First-principles data

non-crystalline Al<sub>2</sub>O<sub>3</sub> layer over a non-crystalline In<sub>3</sub>GaZn<sub>2</sub>O<sub>8</sub> underlayer, Al atom (bonded to 5 O at 1.85 to 1.93 Å; 2.3 Å from the defect's centre; 0.7 Å into the amorphous Al2O3 from the interface) at an O vacancy (charge 0; 0.4 Å into the amorphous Al2O3 from the interface) in a stack
functional: PBEsol ΔSCF on HSE06 geometries
remark: atoms' shifts narrowly missed their lab check; one small model of the interface; the frozen core made Al's shifts 12% off in test molecules
Al 2p chemical shift relative to the same atom in the absence of the defect: 0.08 eV
initial-state contribution to the Al 2p core-level shift relative to the same atom without the defect: 0.14 eV
screening part of the defect-induced Al 2p core-level shift (same atom, with vs. without the defect): -0.06 eV